Calculations on a film of trigonal Ta<sub>2</sub>N(10-10) on monoclinic HfZrO<sub>4</sub>(001) [ferroelectric hafnia (100)] with r2SCAN+rVV10 (remark: this method failed a lab check: work of separation) yield a work of separation of 3.30 J m⁻².
Calculations on Im-3m Li(111) on P63/mmc Co(0001) with r2SCAN+rVV10 yield a work of separation of 2.09 J m⁻², a shortest interfacial contact distance of 2.54 Å and a CPD of -2.17 eV.
With r2SCAN+rVV10, we obtain for a film of cubic Pd(100) on tetragonal Mo<sub>2</sub>B(001) a work of separation of 5.52 J m⁻², a shortest interfacial contact distance of 2.60 Å and a CPD of 0.199 eV.
With r2SCAN+rVV10, we obtain for a film of cubic TbAs(100) on monoclinic TiO(20-1) a work of separation of 1.52 J m⁻², a shortest interfacial contact distance of 2.40 Å and a CPD of 1.19 eV.
With r2SCAN+rVV10, we obtain for a film of cubic Ta(110) on rhombohedral ZnSnO<sub>3</sub>(11-20) (remark: this method failed a lab check: work of separation) a work of separation of 4.10 J m⁻².
Calculations on a film of rhombohedral Ga<sub>2</sub>O<sub>3</sub>(01-12) on monoclinic AlGa<sub>3</sub>N<sub>4</sub>(010) [wurtzite (11-20)] with r2SCAN+rVV10 yield a work of separation of 3.25 J m⁻², a shortest interfacial contact distance of 1.80 Å and an interface dipole barrier of 0.199 eV.
With r2SCAN+rVV10, we obtain for R-3m CdCl2(0001) on R-3m Al4C3(0001), fit 2 a work of separation of 0.255 J m⁻², a shortest interfacial contact distance of 3.23 Å and an interface dipole barrier of -0.0182 eV.
With r2SCAN+rVV10, we obtain for I4/mmm K2MgH4(001) on Fd-3m Ge(100), fit 2 a work of separation of 0.234 J m⁻², a shortest interfacial contact distance of 3.36 Å and an interface dipole barrier of -1.19 eV.
Calculations on Fm-3m Co(100) on Fm-3m MnSe(100) with r2SCAN+rVV10 (remark: this method failed a lab check: work of separation) yield a work of separation of 1.76 J m⁻².
Calculations on HoN(100) on BaSnF6(11-20) with r2SCAN+rVV10 yield a work of separation of 0.974 J m⁻², a shortest interfacial contact distance of 2.15 Å and an interface dipole barrier of -0.610 eV.
With r2SCAN+rVV10, we obtain for tungsten carbide-type MoC(10−11) with an Ag(001) overlayer a work of separation of 2.31 J m⁻², an adhesion work (no more than twice the surface energy of the metal) of 2.31 J m⁻², a contact angle of 38.2 deg and an interface spacing of 2.25 Å.
With r2SCAN+rVV10, we obtain for a film of cubic CdTe(110) on cubic Li<sub>3</sub>Sb(110) a work of separation of 1.05 J m⁻², a shortest interfacial contact distance of 2.78 Å and an interface dipole barrier of -0.000376 eV.
Calculations on a film of tetragonal MnPt(001) on cubic PtP<sub>2</sub>(100) with r2SCAN+rVV10 (remark: this method failed a lab check: work of separation) yield a work of separation of 2.96 J m⁻².
With r2SCAN+rVV10, we obtain for a film of cubic HfMo<sub>2</sub>(100) on orthorhombic Ir<sub>3</sub>Si<sub>4</sub>(100) a work of separation of 4.54 J m⁻², a shortest interfacial contact distance of 2.39 Å and a CPD of -0.743 eV.
Calculations on a film of cubic V<sub>3</sub>Sb(100) on cubic Au(110), lattice match 4 with r2SCAN+rVV10 yield a work of separation of 3.16 J m⁻², a shortest interfacial contact distance of 2.57 Å and a CPD of -1.36 eV.
With r2SCAN+rVV10, we obtain for a film of tetragonal MoO<sub>2</sub>(101) on tetragonal SnO<sub>2</sub>(101) (remark: this method failed a lab check: work of separation) a work of separation of 3.41 J m⁻².
Calculations on a film of cubic Cu<sub>3</sub>Au(100) on cubic HfN(100) with r2SCAN+rVV10 yield a work of separation of 2.72 J m⁻², a shortest interfacial contact distance of 2.12 Å and a CPD of 2.52 eV.
With r2SCAN+rVV10, we obtain for a film of cubic K<sub>2</sub>Te(111) on rhombohedral Ba<sub>3</sub>As<sub>2</sub>O<sub>8</sub>(0001) a work of separation of 0.734 J m⁻², a shortest interfacial contact distance of 2.81 Å and an interface dipole barrier of 1.01 eV.
Calculations on I-42m Cu2HgSiTe4(001) on Pbam PbZrO3(001) with r2SCAN+rVV10 yield a work of separation of 0.770 J m⁻², a shortest interfacial contact distance of 1.92 Å and an interface dipole barrier of 0.298 eV.
With r2SCAN+rVV10, we obtain for a film of tetragonal In(110) on cubic FeNi<sub>3</sub>(110), lattice match 2 a work of separation of 2.86 J m⁻², a shortest interfacial contact distance of 2.58 Å and a CPD of -0.243 eV.
With r2SCAN+rVV10, we obtain for a film of rhombohedral Ba<sub>3</sub>Nb<sub>2</sub>O<sub>8</sub>(01-12) on rhombohedral Cs<sub>2</sub>O(10-14), lattice match 2 a work of separation of 0.792 J m⁻², a shortest interfacial contact distance of 2.28 Å and an interface dipole barrier of 0.969 eV.
With r2SCAN+rVV10, we obtain for a film of orthorhombic W<sub>2</sub>C(111) on cubic FeNi<sub>3</sub>(100) a work of separation of 4.54 J m⁻², a shortest interfacial contact distance of 2.19 Å and a CPD of -0.399 eV.
Calculations on a film of hexagonal AcCl<sub>3</sub>(10-11) on cubic Si(100) with r2SCAN+rVV10 yield a work of separation of 0.531 J m⁻², a shortest interfacial contact distance of 2.28 Å and an interface dipole barrier of -0.195 eV.
Calculations on a film of tetragonal BaZrN<sub>2</sub>(001) on cubic Na<sub>3</sub>OCl(100) with r2SCAN+rVV10 yield a work of separation of 0.682 J m⁻², a shortest interfacial contact distance of 2.50 Å and an interface dipole barrier of -0.762 eV.
With r2SCAN+rVV10, we obtain for Al-terminated 211 MAX-type V<sub>2</sub>AlC(0001) with a W(110) overlayer a work of separation of 4.33 J m⁻², an adhesion work (no more than twice the surface energy of the metal) of 4.33 J m⁻², a contact angle of 83.9 deg and an interface spacing of 2.21 Å.
With r2SCAN+rVV10, we obtain for F-43m BeTe(110) on R-3m KNdS2(10-14) a work of separation of 0.465 J m⁻², a shortest interfacial contact distance of 2.10 Å and an interface dipole barrier of 1.08 eV.
With r2SCAN+rVV10, we obtain for R3m RbIO3(11-20) on Pn-3m SiC2N4(100) a work of separation of 0.911 J m⁻², a shortest interfacial contact distance of 1.69 Å and an interface dipole barrier of -2.64 eV.
With r2SCAN+rVV10, we obtain for P6422 TaSi2(0001) on P63/mmc Mg(0001) a work of separation of 2.14 J m⁻², a shortest interfacial contact distance of 2.56 Å and a CPD of 0.467 eV.
With r2SCAN+rVV10, we obtain for a film of hexagonal WC(10-10) on tetragonal La<sub>2</sub>O<sub>2</sub>Te(101), lattice match 2 (remark: this method failed a lab check: work of separation) a work of separation of 0.838 J m⁻².
With r2SCAN+rVV10, we obtain for a film of tetragonal Nb<sub>5</sub>Se<sub>4</sub>(100) on cubic BaF<sub>2</sub>(110) (remark: this method failed a lab check: work of separation) a work of separation of 0.136 J m⁻².
With r2SCAN+rVV10, we obtain for a film of tetragonal PrOI(001) on tetragonal CuInS<sub>2</sub>(110) a work of separation of 0.186 J m⁻², a shortest interfacial contact distance of 3.57 Å and an interface dipole barrier of -0.222 eV.
With r2SCAN+rVV10, we obtain for P63mc GaN(11-20) on I-4 ZnGa2S4(100) a work of separation of 0.420 J m⁻², a shortest interfacial contact distance of 2.43 Å and an interface dipole barrier of 0.801 eV.